Calculated properties

Crystal  Symmetry  System  Method  Remark  Result
HfPtPd2  P4/mmm  -  SevenNet-0 (machine-learned potential)  -  G_H 57.06 GPa; Hill Young's modulus E_H 156.4 GPa; C11 279.7 GPa; C12 189.5 GPa; C13 158.9 GPa; C33 253.1 GPa
MgHgZnTe3  Cm  -  TASK  -  directionally averaged hole effective mass (harmonic mean) 0.318 mₑ
BaPtAl3  I4mm  -  DFT (PBEsol)  -  lowest zone-center optical phonon frequency (negative if imaginary) 83.38 cm^-1
ZnMoPt6  P4/mmm  -  DFT (r2SCAN)  -  enthalpy of formation -0.36 eV per atom
TiTaWCu  F-43m  -  DFT (PBEsol)  without LO-TO splitting  maximum zone-center phonon frequency (no LO-TO splitting) 241 cm^-1
full-Heusler TaRu2Al  -  -  DFT (r2SCAN)  -  atomic volume 14.5 Å³/atom
Sr2Ir2AlSi  P4mm  -4.5% biaxial strain in the (001) plane, other dimensions held  MACE-MPA-0 (machine-learned potential)  -  total energy per atom referenced to zero strain 51.76 meV atom⁻¹; mean biaxial stress (tension positive) -8.344 GPa
MgZn7S6O2  P3m1  -  r2SCAN+D4  doubtful: it includes the strain energy of another functional's geometry  mixing enthalpy with respect to P3m1 MgZn7O8 and P3m1 MgZn7S8 55.09 meV atom⁻¹
Pt3CuAl2  P3m1  -  PET-OMat-S (machine-learned potential)  -  enthalpy of formation -0.33 eV per atom
NbNi2Si2  P4/mbm  -  PET-OMat-S (machine-learned potential)  without LO-TO splitting  maximum zone-center phonon frequency (no LO-TO splitting) 378 cm^-1
Ga2B2AsP3  Pm  -  hybrid DFT (HSE06)  -  theoretical E_g 1.07 eV
Li4CaSb2  R-3m  -  DFT (PBEsol)  -  theoretical E_g^dir 1.581 eV